Computed values

monoclinic Cu2 Ga2 S3 Se1 (No. 7)
functional: HSEsol
remark: doubtful: it includes the strain energy of another functional's geometry
total energy minus that of the C2 configuration in which 50% of pairs are unlike: 0.942 meV/atom

triclinic Cd2 Hg1 Mg2 Te6 Zn1 (No. 1), C2-type order, 75% pairs of dissimilar atoms
functional: PBE+D3
remark: doubtful: it includes the strain energy of another functional's geometry
total energy minus that of the C2 configuration in which 50% of pairs are unlike: 0.764 meV/atom

TaNb3N4 (C2), C2 order with 38% unlike pairs
functional: PET-OMat-S (machine-learned potential)
total energy minus that of the C2 configuration in which 50% of pairs are unlike: 0.388 meV/atom